Calculated properties

Task: estimate the DFT (PBE) result for Cu2Ta2O7 (C2).
Answer: calculated bandgap 0.93 eV

Task: estimate the GW (G₀W₀@PBE) result for silver nitrate (AgNO₃) (R3̄c).
Answer: calculated min. direct gap 3.520 eV